{"formula": "anatase titanium dioxide", "sg": "I4₁/amd, no. 141", "case": "point defect Se_O, 1 out of 20", "xc": "HSE06", "calculated largest energy gap near the Fermi level [eV]": 2.032, "calculated energy separation between the highest filled and lowest empty states [eV]": 2.032, "measured": "undoped TiO2 (anatase, I41/amd): band gap 3.2 eV"}